We ran r2SCAN+rVV10 on V4WC4N (space group R-3m) and found that its formation energy is -0.57 eV/atom.
When Ti2FeAuCo2Al2 (space group P-4m2) is calculated with r2SCAN (remark: not the ground state; doubtful: the cell isn't fully relaxed), the formation energy is -0.47 eV/atom.
When Al6P2AsSb3 (space group No. 156) is calculated with PBEsol, the formation energy is -0.24 eV/atom.
When Sc2Cu2Sn (space group No. 127) is calculated with r2SCAN, the formation energy is -0.48 eV/atom.
We ran r2SCAN on NaLi2Rh3Te6 (space group R-3) and found that its formation energy is -0.68 eV/atom.
We ran HSE06+D3(BJ) on C12H16NiO2Se8 (space group P-1) (remark: doubtful: it relaxed to a cell whose proportions differ from the given one's by over 8%) and found that its formation energy is -0.02 eV/atom.
When MgGa2O4 (space group R3m) is calculated with r2SCAN, the formation energy is -2.40 eV/atom.
We ran vdW-DF2 on CaFeNiSi2 (space group No. 5) (remark: doubtful: it includes the strain energy of another functional's geometry) and found that its formation energy is -0.40 eV/atom.
When CaLaIrZn (space group Amm2) is calculated with rev-vdW-DF2 (remark: doubtful: it includes the strain energy of another functional's geometry), the formation energy is -0.45 eV/atom.
We ran LDA on Mg2Zr2AgPdIn2 (space group P-4m2) (remark: doubtful: it includes the strain energy of another functional's geometry) and found that its formation energy is -0.33 eV/atom.
When Ti2Co3NiSi4 (space group No. 21) is calculated with MS1 (remark: doubtful: it includes the strain energy of another functional's geometry), the formation energy is -0.55 eV/atom.
When ordered YTe0.5S0.5 (space group No. 166) is calculated with PBEsol, the formation energy is -1.79 eV/atom.